ZrPt7Ge2 [I4/mmm], (100) surface, 4.0 Å film by mBEEF (remark: doubtful: it includes the strain energy of another functional's geometry) → surface energy 1.89 J/m2
Ba7GaBi2O2 [I4/mmm], (001) surface, 14.4 Å film by optPBE-vdW (remark: doubtful: it includes the strain energy of another functional's geometry) → surface energy 0.39 J/m2
Au1 Cu2 Mg3 Y3 [P-62m], (10-10) surface plane, 6.4 Å thick layer by PET-OMAD-S (machine-learned potential) → surface energy 1.12 J/m2
In1 P1 [P4_2/mnm], (001) surface plane, 6.2 Å thick layer by HSE06 → surface energy 0.70 J/m2; vs measured: In1 P1 (F-43m): surface energy 0.86 J/m² ((110) face, fracture surface energy)
Pt2 Ti1 Zn2 [C2/m], (100) surface plane, 9.2 Å thick layer by r2SCAN+SOC (remark: doubtful: it includes the strain energy of another functional's geometry) → surface energy 1.76 J/m2
In1 La5 Se4 [I4/m], (110) surface plane, 13.7 Å thick layer by r2SCAN+SOC (remark: doubtful: it includes the strain energy of another functional's geometry) → surface energy 0.75 J/m2
Os1 Si3 Th1 [I4mm], (100) surface plane, 8.4 Å thick layer by PBEsol → surface energy 1.72 J/m2
Ca1 O1 [P6_3/mmc], (0001) surface plane, 9.5 Å thick layer by MACE-MPA-0 (machine-learned potential) → surface energy 0.54 J/m2; vs measured: Ca1 O1 (Fm-3m): mean surface energy 1.31 J/m² (296 K, total surface energy, heat of solution)
α-WO3 [P4/ncc], (101) surface plane, 6.6 Å thick layer by MACE-MPA-0 (machine-learned potential) → surface energy 0.80 J/m2
Ti1 W4 [I4/m], (110) surface plane, 14.9 Å thick layer by PBEsol → surface energy 4.05 J/m2
Bi1 Ca1 Cl1 O2 [P2_1/m], (001) surface plane, 14.9 Å thick layer by LDA (remark: doubtful: it includes the strain energy of another functional's geometry) → surface energy 0.83 J/m2
Pd2 Pt1 Sn3 Y3 [P-62m], (10-10) surface plane, 19.3 Å thick layer by r2SCAN+SOC (remark: doubtful: it includes the strain energy of another functional's geometry) → surface energy 1.34 J/m2
Al2 Sc3 Zn1 [P4/mmm], (101) surface plane, 12.5 Å thick layer by r2SCAN → surface energy 1.65 J/m2
Ge3 Pt2 W1 [Pmc2_1], (110) surface plane, 10.1 Å thick layer by LDA (remark: doubtful: it includes the strain energy of another functional's geometry) → surface energy 1.87 J/m2
Ga1 In2 N4 Sc1 [Cm], (010) surface plane, 8.0 Å thick layer by r2SCAN → surface energy 2.05 J/m2
Au4 Ni1 Y5 [P4/mmm], (110) surface plane, 5.0 Å thick layer by HSE06 (remark: doubtful: it includes the strain energy of another functional's geometry) → surface energy 1.01 J/m2